Simulation summary

ZrWZn (space group P-4m2) by GGA-PBE => heat of formation -0.11 eV/atom